{"formula": "NaHg2ScO4", "sg": "P2/m", "xc": "r2SCAN", "net spin moment [μB per atom]": 0.00}
{"formula": "K3NaO", "sg": "P63/mmc", "xc": "r2SCAN+rVV10", "net spin moment [μB per atom]": 0.00}
{"formula": "Ca3InN", "sg": "Pm-3m", "xc": "PBEsol", "net spin moment [μB per atom]": 0.00}
{"formula": "cubic perovskite thallium cadmium fluoride", "xc": "HSE06", "net spin moment [μB per atom]": 0.00}
{"formula": "LaTi2O5F", "sg": "Cm", "xc": "r2SCAN", "net spin moment [μB per atom]": 0.00}
{"formula": "AgScS2", "sg": "Fd-3m", "xc": "r2SCAN", "net spin moment [μB per atom]": 0.00}
{"formula": "HgCdBr4", "sg": "I-4", "xc": "HSE06+D3", "net spin moment [μB per atom]": 0.00}
{"formula": "Th2SnTe", "sg": "Fm-3m", "xc": "r2SCAN", "net spin moment [μB per atom]": 0.36}
{"formula": "Tl2PbSe2", "sg": "R-3m", "xc": "r2SCAN+rVV10", "net spin moment [μB per atom]": 0.00}
{"formula": "CsGaAs", "sg": "P-6m2", "xc": "r2SCAN", "net spin moment [μB per atom]": 0.23}
{"formula": "ordered Cs0.5Li0.5F", "sg": "C2/c", "xc": "r2SCAN", "net spin moment [μB per atom]": 0.00}
{"formula": "L21 Co2FeAl", "xc": "r2SCAN", "net spin moment [μB per atom]": 1.25, "measured": "saturation moment per atom 1.24 μB (bulk)"}
{"formula": "MgPb3", "sg": "Pm-3m", "xc": "PBEsol", "net spin moment [μB per atom]": 0.00}
{"formula": "Ba3ZrTi2O9", "sg": "Cm", "xc": "r2SCAN+rVV10", "net spin moment [μB per atom]": 0.00}
{"formula": "VWP", "sg": "Pnma", "xc": "r2SCAN", "net spin moment [μB per atom]": 0.00}
{"formula": "ReAlSi", "sg": "Ibam", "xc": "r2SCAN", "net spin moment [μB per atom]": 0.00}
{"formula": "NaAuZn2", "sg": "Fm-3m", "xc": "r2SCAN", "net spin moment [μB per atom]": 0.00}
{"formula": "lithium borohydride (LiBH4)", "sg": "F-43m", "xc": "r2SCAN+rVV10", "net spin moment [μB per atom]": 0.00}
{"formula": "Mg2Ir3Ge", "sg": "P63/mmc", "xc": "PBEsol", "net spin moment [μB per atom]": 0.00}
{"formula": "Mg3GaN3", "sg": "R3m", "xc": "r2SCAN", "net spin moment [μB per atom]": 0.00}
{"formula": "LaRe4Ge2", "sg": "P42/mnm", "xc": "r2SCAN", "net spin moment [μB per atom]": 0.00}
{"formula": "Ti2Rh", "sg": "I4/mmm", "xc": "r2SCAN", "net spin moment [μB per atom]": 0.00}
{"formula": "NbPdSi", "sg": "Pnma", "xc": "r2SCAN+rVV10", "net spin moment [μB per atom]": 0.00}
{"formula": "AcSbTe3Se", "sg": "P4/nmm", "xc": "r2SCAN+rVV10", "net spin moment [μB per atom]": 0.00}
{"formula": "LaNi4Al", "sg": "P-6m2", "xc": "r2SCAN", "net spin moment [μB per atom]": 0.00}
{"formula": "ThSbTe", "sg": "Immm", "xc": "PBE", "net spin moment [μB per atom]": 0.00}
{"formula": "Ac4AsSe3", "sg": "Pm-3m", "xc": "PBEsol", "net spin moment [μB per atom]": 0.00}
{"formula": "Nb2ReAu2", "sg": "I4/mmm", "xc": "PBEsol", "net spin moment [μB per atom]": 0.00}
{"formula": "La3Si2", "sg": "Cmmm", "xc": "r2SCAN", "remark": "the magnetic order is undecided", "net spin moment [μB per atom]": 0.00}
{"formula": "LiMgSn4", "sg": "P4/mmm", "xc": "PBE", "net spin moment [μB per atom]": 0.00}
{"formula": "PbHgF6", "sg": "R-3", "xc": "r2SCAN", "net spin moment [μB per atom]": 0.00}
{"formula": "LiBeGe", "sg": "P4/nmm", "xc": "r2SCAN", "net spin moment [μB per atom]": 0.00}